In$_{0.1875}$Ga$_{0.8125}$As$_{0.75}$P$_{0.25}$/GaP$_{0.1875}$As$_{0.8125}$ interface, pseudomorphic on GaAs(001); HSE06 + SOC; electron barrier from the first layer into the second 0.150 eV; hole barrier from the first layer into the second -0.00524 eV; calculated first layer's gap 1.31 eV; calculated second layer's gap 1.46 eV
MgWRh2 (Fm-3m); r2SCAN meta-GGA; density 11.56 g/cm³; energy above competing phases 247 meV/atom; cohesive energy 5.28 eV/atom; states at Fermi level 0.98 per eV per atom